Crystal, Space group, Theory, Heat of formation [eV per atom]
Al5 N5 Sc1, P3m1, DFT-r2SCAN, -1.54